{"formula": "Si(100)-(2×1), with one NH2 and one H on each dimer, and every NH2 on the same side of the row", "case": "recoil ejection of Si(NH2) from the surface, kick along the outward normal to the group Si(NH2) as a whole, which has 3 Si-Si bonds to the surface and whose Si lies 2.25 Å below the highest atom, 1.18 nm² cell at 0 K", "xc": "RPBE on r2SCAN geometries", "remark": "the same calculation in r2SCAN missed its lab check on differences between elements' cohesive energies", "frozen-fragment dissociation energy for loss of neutral Si(NH2) [eV]": 5.42}